DFT results

PbCdSSe (R3m), at 4 GPa by vdW-DF-C09 → calculated smallest valence-to-conduction band gap at the same k-point 0.958 eV
VAu<sub>4</sub> (I4/m), +1.2% (110) biaxial strain by SevenNet-l3i5 (machine-learned potential) → total energy per atom referenced to zero strain 1.566 meV/atom, mean in-plane stress σ<sub>∥</sub> (positive = tensile) 1.224 GPa
Sr<sub>2</sub>AlTaO<sub>6</sub> (P4/mmm), under 2 GPa by r2SCAN meta-GGA → mean atomic volume 12 Å3/atom
Nb<sub>2</sub>Se<sub>3</sub>S, two-dimensional crystal, both in-plane lattice constants changed by +0.75% by DFT (PBEsol) → mean distance to the closest neighbouring atom 2.519 Å, out-of-plane distance between the outermost atoms 3.383 Å, shortest Se–neighbor distance in the first coordination shell 2.588 Å, largest Se–ligand distance in the first coordination shell 2.612 Å
MoReSe<sub>4</sub>, two-dimensional crystal, +1.6% in-plane uniaxial strain perpendicular to the shortest lattice vector by DFT (PBE) → in-plane transverse strain -0.315 %
In2Ga2SbBi3 (Pm), -2.4% biaxial strain in the (001) plane by DFT (PBEsol) → largest Ga–ligand distance in the first coordination shell 2.990 Å, ε<sub>zz</sub> (z normal to the (001) plane) 3.334 %
Ni<sub>5</sub>Pd<sub>3</sub> (I4/mmm) by MEAM (force field) → minimum optical phonon frequency ω<sub>min</sub> at the Γ point (imaginary modes negative) 101.8 cm⁻¹
Mn4Se3Te (Pmm2), -3.6% uniaxial strain along [100], other dimensions held by DFT-LDA → largest local spin magnetic moment μ<sub>spin</sub> 3.797 μ_B
BiSb<sub>3</sub>Se<sub>2</sub>Te<sub>4</sub>, two-dimensional crystal by DFT (PBEsol) → ionization energy 5.0 eV
InSbNAs (P3m1) by DFT-LDA → ΔE<sub>f</sub> 0.2 eV atom⁻¹
FeCoPtNi (Pmmm), +1% [010] uniaxial strain by DFT (PBEsol) → mean atomic volume 12 Å3/atom
Zn<sub>5</sub>S<sub>4</sub>Se (R3m), +0.5% [1-100] uniaxial strain by Stillinger-Weber (force field) → total energy per atom referenced to zero strain 0.116 meV/atom, uniaxial normal stress (compression negative) 0.379 GPa
Ta<sub>2</sub>Mo<sub>2</sub>SeTe<sub>7</sub> (P3m1) by SevenNet-l3i5 (machine-learned potential) (remark: doubtful: it includes the strain energy of another functional's geometry) → ΔE<sub>f</sub> -0.4 eV atom⁻¹
Cs<sub>2</sub>ClBr (R-3m) by DFT (PBE) → minimum optical phonon frequency ω<sub>min</sub> at the Γ point (imaginary modes negative) 43.58 cm⁻¹
Zn<sub>2</sub>As<sub>2</sub>O<sub>7</sub> (C2/m) by LAK → calculated smallest valence-to-conduction band gap at the same k-point 2.945 eV
half-Heusler HfPtGe (F-43m) by HSEsol → calculated band gap E<sub>g</sub> 1.6 eV
GeC (Pm) by r2SCAN meta-GGA → shortest interatomic distance involving Ge 1.922 Å
C (Fd-3m) by CHGNet 0.3.0 (machine-learned potential) → Vickers hardness (empirical model) 37.10 GPa, isotropic aggregate V<sub>P</sub> 13.59 km s⁻¹, aggregate shear-wave velocity V<sub>S</sub> 8.380 km s⁻¹, elastic Debye temperature θ<sub>D</sub> 1541 K [experiment: Vickers hardness = 7000 kgf/mm², or 68.65 GPa (diamond), longitudinal speed of sound = 18.5 km/s (diamond, natural diamond), transverse speed of sound = 12.3 km/s (diamond), Debye temperature = 1860 K (diamond)]
Ba<sub>2</sub>PbSnO<sub>6</sub> (C2/m) by MACE-MPA-0 (machine-learned potential) → ΔE<sub>f</sub> -2.1 eV atom⁻¹
CsMgMnF<sub>6</sub> (Imma) by PBE+U → ΔE<sub>f</sub> -3.3 eV atom⁻¹
LiCuO<sub>2</sub> (R-3m) by SCAN (remark: not the ground state) → net magnetization 0.5 μ_B/atom
hexagonal close-packed Zn by DFT-LDA → electronic DOS in a window of about ±0.2 eV centered on the Fermi energy 0.177 states/eV per atom, average v<sub>F</sub> 14.66 10⁵ m/s
MoSSe (P-6m2) by GFN1-xTB (tight binding) (remark: doubtful: it relaxed to a cell whose proportions differ from the given one's by over 8%) → mean atomic volume 19 Å3/atom
InSe, two-dimensional crystal, both in-plane lattice constants changed by +1% by DFT (PBE) → CBM effective mass 0.18 m_0
NbTaAl6 (C2/m) by SCAN (remark: doubtful: it includes the strain energy of another functional's geometry) → ΔE<sub>f</sub> -0.4 eV atom⁻¹
Sc<sub>3</sub>InN<sub>4</sub> (R-3m), +0.75% [1-100] uniaxial strain by CHGNet 0.3.0 (machine-learned potential) → total energy per atom referenced to zero strain 0.352 meV/atom, uniaxial normal stress (compression negative) 1.293 GPa
B2 IrAl, under 6 GPa by DFT-LDA → electronic DOS in a window of about ±0.2 eV centered on the Fermi energy 0.262 states/eV per atom, average v<sub>F</sub> 4.640 10⁵ m/s
WMo<sub>3</sub>S<sub>3</sub>Se<sub>5</sub> (P3m1), +2.4% (0001) biaxial strain by GFN1-xTB (tight binding) → CBM effective mass 0.95 m_0
Ba<sub>4</sub>Ti<sub>3</sub>O<sub>10</sub> (Cmce) by r2SCAN meta-GGA → mean atomic volume 14 Å3/atom
Ta<sub>2</sub>NbN<sub>3</sub> (Cm) by rev-vdW-DF2 → electronic DOS in a window of about ±0.2 eV centered on the Fermi energy 0.054 states/eV per atom
MoSiC2 (P-4m2), +2% biaxial strain in the (001) plane by WC → electronic DOS in a window of about ±0.2 eV centered on the Fermi energy 0.659 states/eV per atom, average v<sub>F</sub> 3.975 10⁵ m/s
LuTaO<sub>4</sub> (I-4m2) by DFT-LDA → directional harmonic mean hole mass ⟨1/m<sub>h</sub>*⟩⁻¹ 2.857 m_0, isotropic shear modulus μ (Hill approximation) 47.42 GPa, VRH Young's modulus 131.4 GPa, c<sub>11</sub> 404.8 GPa, c<sub>12</sub> 102.8 GPa